First-principles data

CaC2N2SeS (P-1) by HSE06 (remark: doubtful: the cell and its end members may not have kept one structure) => energy of mixing from CaC2N2S2 and CaC2N2Se2 in the C2/c structure 1.587 meV/atom